Simulation summary

Within PBEsol ΔSCF on r2SCAN+rVV10 geometries, a C atom (in C9H24N3Zr; bonded to 3 H and N; C-N 1.45 Å) of reacted Zr(NEtMe)4 (split into C9H24N3Zr (on O and Si) and C3H8N (on Si)) on dried amorphous SiO2, with strained, exposed Si and 1.4 free OH per nm² (coverage 0.69 per nm²) (remark: not checked against measurements; one small patch, and a learned potential made the glass; the surface is metastable, as it has a lower form; other products may be lower) is found to have a core-level C 1s binding-energy shift (relative to C bonded to 3 H and N in gaseous Zr(NEtMe)4) of -0.62 eV.